Task: estimate the r2SCAN+rVV10 result for the band of the bend of OH bonded to Hf and Si (one mode per cell) at the reacting site after the step O-HfCl3* + Me2NNH2 → O-HfCl2(NHNMe2)* + HCl (earlier: HfCl4 binds at O-H and loses Cl as HCl) on α-cristobalite SiO2(101) surface with 4.9 single silanol groups per nm² (1.6 nm² cell) (remark: the product may have lower forms).
Answer: band composition (share of the assigned motion) 60 %